Crystal  Space group  Case  Method  Remark  Smallest-magnitude principal value of the ¹⁷⁷Hf hyperfine tensor [MHz]  Intermediate-magnitude principal value of the ¹⁷⁷Hf hyperfine tensor [MHz]  Largest-magnitude principal value of the ¹⁷⁷Hf hyperfine tensor [MHz]
monoclinic HfO2  P21/c  Sc on Hf's site next to Ta on Hf's site, charge -1, spin 1/2, about C1 symmetry, nucleus: Hf with 7 O at 2.04 to 2.24 Å, 3.42 Å from the atom with the most spin  HSE06  hardly checked against measurements for such a metal; the isotropic part lacks core polarization  19.5  20.3  20.8
HfSiO4  I41/amd  Al on Si's site next to Ti on Hf's site, charge 0, spin 1/2, about Cs symmetry, nucleus: Hf with 8 O at 2.10 to 2.41 Å, 2.41 Å from the atom with the most spin  HSE06  the isotropic part lacks core polarization  -7.86  -8.08  -9.31
ordered Hf₀.₅Zr₀.₅O₂  Pc, monoclinic  Ti dopant on a Hf site neighboring a C dopant on an O site, polar orthorhombic phase, Hf and Zr in alternate (001) planes, charge -1, spin 1/2, on the O site with 2 Hf and 1 Zr at a mean 2.11 Å, about C1 symmetry, nucleus: Hf with 6 O at 2.04 to 2.27 Å and 1 C at 2.25 Å, 2.25 Å from the atom with the most spin  HSE06  hardly checked against measurements for such a metal; this charge is never the stable one; the isotropic part lacks core polarization  -4.50  -6.60  -7.31